At the rVV10 level, a free-standing 2D crystal of trigonal SbTeBr (P3m1) (3 layers) shows a cleavage energy of 0.49 J m-2. According to LDA, a (100) surface slab of Nb₈V₂Mo (about 8 Å thick (on the ordered crystal's own axes)) has a density of electronic states g(E) within roughly 0.2 eV on either side of the Fermi level of 1.350 states/eV per atom. According to r²SCAN, D022 vanadium trialuminide has a lattice parameter a of 3.744 angstrom and a lattice constant c of 8.241 angstrom. Measurements on it find a = 3.78, c = 8.321 Å (D022). At the r²SCAN level, a monoclinic ordered In₀.₅Ga₀.₅As₀.₅Sb₀.₅(010) slab (Cm) (8.6 Å film) shows an average nearest-neighbor distance of 2.551 angstrom, a distance between the top and bottom atomic planes of the slab of 7.582 angstrom and a minimum distance between any two atoms of 2.429 angstrom. According to SCAN, orthorhombic Ag₄Au₄Sn (Imm2) (remark: doubtful: it includes the strain energy of another functional's geometry) has a formation enthalpy of -0.05 eV/atom. According to r2SCAN+SOC, tetragonal LaY₂In₉ (P4/mmm) has a density of electronic states g(E) within roughly 0.4 eV on either side of the Fermi level of 0.422 states/eV per atom. According to HSE06, the neutral Pd vacancy (VPd) (site 3 of 3) in orthorhombic Pd₅Sn (Cmmm) (36-atom cell) has a density of electronic states g(E) within roughly 0.4 eV on either side of the Fermi level of 0.423 states/eV per atom. At the HSE06 level, monoclinic ordered Cd₀.₇₅Zn₀.₂₅S₀.₂₅Te₀.₅Se₀.₂₅ (Pm) shows a calculated Eg of 0.82 eV. At the MEAM (force field) level, monoclinic Pt₃Cu₇ (C2/m) shows a min. optical phonon freq. at Γ (imag. as negative) of 70.26 cm⁻¹. According to r2SCAN+D3(BJ)-ATM, the (100) surface of Rb2AgBiCl6 (I4/m) (3.7 Å film) (remark: doubtful: the gap is so narrow that the bands may be crossed or inverted) has a calculated Eg of 0.11 eV. According to AM05, a rhombohedral Co₂NiAl₄(11-20) slab (R3m) (6.8 Å film) (remark: doubtful: it includes the strain energy of another functional's geometry) has a surface energy γ of 2.05 J m-2. At the r²SCAN level, Cd substituting for Ni (CdNi) in rhombohedral BiNiF₆ (R-3) (1 in 4) (remark: doubtful: the cells may differ in a second way, such as a distortion that only some of them made, so their differences needn't come from the stated change) shows a net magnetic moment of the simulation cell (spin only) of 2 μ_B and a maximum site-projected spin moment of 0.867 μ_B.